[DD-RSH-CAM] PdAs2 (C2/c): calculated energy band gap = 0.8 eV
[r2SCAN] RhB (P63/mmc): DOS within ~0.2 eV of E_F = 0.125 states/eV per atom
[DD-r2SCANH] CsRb2GaF6 (P-1, triclinic): calculated energy band gap = 11.5 eV
[PBEsol] CsLiS (P-6m2): volume per atom = 27 Å³/atom
[r2SCAN] Pd5Al3 (Cmmm, orthorhombic): calculated energy band gap = 0.0 eV
[LDA] CsClF6 (R-3m, rhombohedral): volume per atom = 16 Å³/atom
[LDA (VWN)] Hf5Pt3 (P-4m2, tetragonal): DOS within ~0.2 eV of E_F = 0.726 states/eV per atom
[r2SCAN] YPt3B2 (P6/mmm, hexagonal): c-axis resistivity–mean free path product = 5.487 10⁻¹⁶ Ω m²
[HSE06] Ca3LaFe4C4 (I4mm, tetragonal): formation energy from the elements = 0.3 eV per atom
[LDA] CsMgSbBr6 (P312, trigonal): G_VRH = 5.06 GPa, modulus of elasticity (Hill average) = 13.78 GPa, C11 = 27.30 GPa, C12 = 15.72 GPa, C13 = 13.67 GPa
[r2SCAN] CaPbTe2 (R-3m, rhombohedral): ρ = 6.145 g/cc, avg. NN distance r_NN = 3.221 Å, cell length a = 4.568 Å, cell length c = 22.54 Å, mean Ca-site bond distance (CN = 6) = 3.203 Å
[r2SCAN+D3(BJ)] Cu2ScInW4O16 (C2, monoclinic) (remark: doubtful): relative permittivity ε_r (electronic contribution, averaged over directions) = 7.681, static refractive index n(0) averaged over directions = 2.771